* monoclinic strontium aluminum titanium oxide SrAl2TiO6 (001) surface (C2/c), slab thickness = 8.3 Å: rigid-ion Morse (force field) surface energy σ 1.37 J m⁻²
* rhombohedral Pb3SnS3Se (11-20) surface (R3m), slab thickness = 4.2 Å: PET-OMAD-S (machine-learned potential) surface energy σ 0.24 J m⁻²
* hexagonal hafnium titanium germanide HfTiGe (10-10) surface (P-62m), slab thickness = 18.2 Å: r2SCAN+SOC (remark: doubtful: it includes the strain energy of another functional's geometry) surface energy σ 2.38 J m⁻²
* orthorhombic yttrium tantalum iridium antimonide YTaIr2Sb2 (010) surface (Pmn21), slab thickness = 9.0 Å: r²SCAN surface energy σ 1.37 J m⁻²
* tetragonal intermetallic HfTiCu (110) surface (P4/nmm), slab thickness = 6.5 Å: HSE06 (remark: doubtful: it includes the strain energy of another functional's geometry) surface energy σ 2.15 J m⁻²
* CoPt3 (Pmmm), (110) surface, 6.6 Å film: MACE-MPA-0 (machine-learned potential) surface energy σ 1.70 J m⁻²
* orthorhombic ScAsSe (001) surface (Pnma), slab thickness = 18.1 Å: r2SCAN+D3(BJ)-ATM surface energy σ 0.86 J m⁻²
* hexagonal potassium indium oxide KInO2 (11-20) surface (P63/mmc), slab thickness = 5.0 Å: MACE-MPA-0+D3(BJ) (machine-learned potential) surface energy σ 1.08 J m⁻²
* rhombohedral yttrium selenide Y3Se2 (11-20) surface (R-3m), slab thickness = 7.8 Å: PET-OMAD-S (machine-learned potential) surface energy σ 0.98 J m⁻²
* In2GaAs2Sb (I-4m2), (100) surface, 10.7 Å film: MACE-MPA-0 (machine-learned potential) surface energy σ 0.45 J m⁻²
* monoclinic scandium sulfide Sc5S2 (001) surface (C2/c), slab thickness = 15.5 Å: MACE-MPA-0 (machine-learned potential) surface energy σ 1.13 J m⁻²
* tetragonal In5N2P2Sb (100) surface (I-4m2), slab thickness = 7.8 Å: LDA (remark: doubtful: it includes the strain energy of another functional's geometry) surface energy σ 0.64 J m⁻²
* monoclinic ordered In0.5Ga0.5S (010) surface (P21/m), slab thickness = 11.0 Å: LDA (remark: doubtful: it includes the strain energy of another functional's geometry) surface energy σ 0.42 J m⁻²
* Zr3Ru2NiGa3 (P-62m), (10-10) surface, 6.1 Å film: optPBE-vdW (remark: doubtful: it includes the strain energy of another functional's geometry) surface energy σ 2.04 J m⁻²
* tetragonal intermetallic Ti2Rh (110) surface (I4/mmm), slab thickness = 6.4 Å: vdW-DF-cx (remark: doubtful: it includes the strain energy of another functional's geometry) surface energy σ 2.61 J m⁻²
* tetragonal gadolinium manganese silicide GdMn2Si2 (100) surface (I4/mmm), slab thickness = 3.9 Å: PBEsol+SOC surface energy σ 2.21 J m⁻²
* Mo3InS3 (P63/m), (0001) surface, 11.1 Å film: PET-MAD-S 1.6 (machine-learned potential) surface energy σ 1.06 J m⁻²
* B2 ScZn (110) surface (Pm-3m), slab thickness = 7.0 Å: LDA (remark: doubtful: it includes the strain energy of another functional's geometry) surface energy σ 1.72 J m⁻²
* tetragonal lanthanum hafnium arsenide La4HfAs5 (110) surface (I4), slab thickness = 13.3 Å: PET-OMat-S (machine-learned potential) surface energy σ 0.84 J m⁻²
* tetragonal intermetallic LaGaAl3 (100) surface (I4mm), slab thickness = 4.3 Å: HSE06 (remark: doubtful: it includes the strain energy of another functional's geometry) surface energy σ 1.04 J m⁻²
* hexagonal intermetallic AgIn (10-10) surface (P6/mmm), slab thickness = 18.1 Å: OFR2 (remark: doubtful: it includes the strain energy of another functional's geometry) surface energy σ 0.58 J m⁻²
* monoclinic Ca2Mn2P2N (010) surface (C2/m), slab thickness = 3.7 Å: r²SCAN surface energy σ 1.50 J m⁻²
* Nb5Cr4Al (P4/mmm), (101) surface, 12.2 Å film: HSE06 (remark: doubtful: it includes the strain energy of another functional's geometry) surface energy σ 1.37 J m⁻²
* monoclinic intermetallic Ir2Co (100) surface (C2/m), slab thickness = 9.3 Å: r2SCAN+rVV10 (remark: doubtful: it includes the strain energy of another functional's geometry) surface energy σ 3.40 J m⁻²